Simulation summary

Calculations on CaPt2Au4 (I4/mmm) with r2SCAN yield an energy of formation of -0.4 eV/atom.
With r²SCAN+U+rVV10, we obtain for tetragonal Rb₂NiI₅ (I4mm) a states at the Fermi level per eV per atom of its element (Ni 3d) of 0.041 and a states at the Fermi level per eV per atom of its element (I 5p) of 0.13.
Calculations on orthorhombic Ni₃Pt (Pmmm) with r2SCAN yield a states at the Fermi level of 1.22 per eV per atom.
With r2SCAN, we obtain for triclinic Er₄(Te₄O₁₀)(SO₄)₄ (P1̄) (remark: 4f levels left out) a calculated band gap of 4.2 eV.